First-principles data

formula  symmetry  method  remark  result
ordered Nb$_{0.5}$Ta$_{0.5}$W$_{0.5}$Mo$_{0.5}$  Cmm2, #35  PBEsol  -  bulk resistivity at room temperature 6 μΩ-cm
ScTiAg  P4/nmm  PBEsol  without LO-TO splitting  ω$_{max}$(Γ) 297 cm^-1